Computed values

* Zr substituting for Hf at the 180° domain wall on (110) in ferroelectric orthorhombic (Pca2_1) Hf0.5Zr0.5O2, with the tetragonal pattern reversed and the polar layers in register, cations ordered in planes that alternate along c, charge 0, defect at (0.5, 0.5, 0) of the non-polar parent's cell, one defect per 74 Å² of wall, wall moving with oxygen crossing the cation plane: r2SCAN+rVV10 (remark: not checked against measurements; depends on the cell's width) barrier for the wall to step through the defect (easier direction) 0.231 eV, barrier for the wall to step through the defect (harder direction) 0.266 eV, highest overall climb for the wall to pass the defect (easier direction) 0.273 eV, highest overall climb for the wall to pass the defect (harder direction) 0.273 eV, barrier for the same area of wall without the defect 0.245 eV
* V_O at the 180° (100) DW in polar o-phase HfO2 (Pca2_1), tetragonal mode in phase across the wall, in-register polar layers, 0 charge state, defect position (0.25, 0.25, 0.25) in nonpolar parent cell units, O site of coordination number 4, one defect every 51 Å² of wall, non-crossing wall motion (O within its cation tetrahedron): HSE06 on r2SCAN+rVV10 geometries (remark: not checked against measurements; the fixed cell favours places midway through a step; depends on the cell's width) barrier for the wall to step through the defect (easier direction) 0.305 eV, barrier for the wall to step through the defect (harder direction) 0.337 eV, highest overall climb for the wall to pass the defect (easier direction) 0.383 eV, highest overall climb for the wall to pass the defect (harder direction) 0.412 eV
* Yb replacing Al at the 180° (11-20) DW in wurtzite-phase AlN, armchair polarity-inversion boundary, defect charge 0, one per 107 Å² of interface, migration without kinks or bulging: LDA on r2SCAN+rVV10 geometries (remark: not checked against measurements) barrier for the wall to step through the defect (easier direction) 1.754 eV, barrier for the wall to step through the defect (harder direction) 1.754 eV, highest overall climb for the wall to pass the defect (easier direction) 2.023 eV, highest overall climb for the wall to pass the defect (harder direction) 2.023 eV, barrier for the same area of wall without the defect 1.946 eV
* Al_Hf–V_O pair at the 180° domain wall lying in the (010) plane of the polar o-phase (Pca2₁) of HfO2, same tetragonal distortion in both domains, no polar-layer offset, q = +1, complex at nonpolar parent coordinates (0, 0, 0) and (0.25, -0.25, -0.25), 3-coordinate O site, 53 Å² of DW per complex, DW motion without O leaving its cation tetrahedron: LDA on r2SCAN+rVV10 geometries (remark: not checked against measurements; uncorrected for its images' field, which can attract the wall) barrier for the wall to step through the defect (easier direction) 0.028 eV, barrier for the wall to step through the defect (harder direction) 0.134 eV, highest overall climb for the wall to pass the defect (easier direction) 0.520 eV, highest overall climb for the wall to pass the defect (harder direction) 0.553 eV
* Sc_Al–V_N pair at the 180° domain wall lying in the (21-30) plane of wurtzite AlN, IDB* wall with one kink per 2.5 unit cells, moving by kink propagation, q = +1, defect sites (0.333, 0.667, 0) and (0.333, 0.667, -0.5) in the non-polar parent cell, wall area per defect 82 Å²: HSE06 on r2SCAN+rVV10 geometries (remark: not checked against measurements; uncorrected for its images' field, which can attract the wall) barrier for the wall to step through the defect (easier direction) 0.584 eV, barrier for the wall to step through the defect (harder direction) 0.627 eV, highest overall climb for the wall to pass the defect (easier direction) 1.361 eV, highest overall climb for the wall to pass the defect (harder direction) 1.491 eV
* Zr substituting for Hf at the 180° domain wall on (010) in ferroelectric orthorhombic (Pca2_1) HfO2, with the tetragonal pattern reversed and the polar layers in register, which is locally Pbca, at +1% biaxial strain across the polar axis, charge 0, defect at (0, 0, 0) of the non-polar parent's cell, one defect per 53 Å² of wall, wall moving with oxygen crossing the cation plane: PBEsol on r2SCAN+rVV10 geometries (remark: not checked against measurements) barrier for the wall to step through the defect (easier direction) 0.836 eV, barrier for the wall to step through the defect (harder direction) 0.841 eV, highest overall climb for the wall to pass the defect (easier direction) 0.841 eV, highest overall climb for the wall to pass the defect (harder direction) 0.843 eV, barrier for the same area of wall without the defect 0.836 eV
* vacancy of O at the 180° domain wall on (11-20) in R3c LiNbO3, Y-wall, charge state +2, defect site (0.875, 0.25, 0.625) in rhombohedral coordinates of the non-polar reference structure, 82 Å² wall area per defect: HSE06 on r2SCAN+rVV10 geometries (remark: not checked against measurements; uncorrected for its images' field, which can attract the wall) barrier for the wall to step through the defect (easier direction) 0.001 eV, barrier for the wall to step through the defect (harder direction) 0.046 eV, highest overall climb for the wall to pass the defect (easier direction) 0.367 eV, highest overall climb for the wall to pass the defect (harder direction) 0.370 eV
* N substituting for O at the 180° domain wall on (100) in ferroelectric orthorhombic (Pca2_1) ZrO2, with the tetragonal pattern reversed and the polar layers in register, charge -1, defect at (0.25, 0.25, 0.25) of the non-polar parent's cell, 4-fold O site, one defect per 51 Å² of wall, wall moving with oxygen crossing the cation plane: PBEsol on r2SCAN+rVV10 geometries (remark: not checked against measurements; uncorrected for its images' field, which can attract the wall) barrier for the wall to step through the defect (easier direction) 0.044 eV, barrier for the wall to step through the defect (harder direction) 0.182 eV, highest overall climb for the wall to pass the defect (easier direction) 0.236 eV, highest overall climb for the wall to pass the defect (harder direction) 0.238 eV
* Si in place of Hf at the 180° domain wall on (010) in polar orthorhombic (Pca21) HfO2, with the tetragonal pattern reversed and the polar layers in register, which is locally Pbca, charge 0, defect at (0, 0, 0) of the non-polar parent's cell, one defect per 53 Å² of wall, wall moving with oxygen crossing the cation plane: PBEsol on r2SCAN+rVV10 geometries (remark: not checked against measurements) barrier for the wall to step through the defect (easier direction) 0.413 eV, barrier for the wall to step through the defect (harder direction) 0.793 eV, highest overall climb for the wall to pass the defect (easier direction) 1.151 eV, highest overall climb for the wall to pass the defect (harder direction) 1.161 eV, barrier for the same area of wall without the defect 0.806 eV